Calculated properties

According to DFT-PBEsol, ordered TiSi0.5Ge0.5 [Pmmm] has a length of lattice vector a of 3.629 Å, a unit cell dimension b of 3.769 Å, a c of 4.343 Å, a density ρ of 5.491 g/cc, a ⟨d_NN⟩ of 2.616 Å and a minimum first-shell coordination distance d_min of Ti of 2.616 Å.

At the SevenNet-0+D3(BJ) (machine-learned potential) level, TiSi3O8 [R-3m] (R-3m order with 38% unlike pairs) shows a volume of 19 Å³/atom.